cubic VRu$_{3}$ in Pm$\bar{3}$m, (111) surface plane, 13.0 Å thick
functional: rMS-RPBEl
density of states within about 0.2 eV of the Fermi energy: 1.057 states/eV per atom

MnAgZn in P4/nmm, (100) surface, 4.2 Å film
functional: LDA
remark: doubtful: the cell's symmetry or starting geometry may have kept it from a lower structure
density of states within about 0.2 eV of the Fermi energy: 0.523 states/eV per atom
spin polarisation near the Fermi level: -4.70 %
largest on-site spin moment: 1.425 Bohr magnetons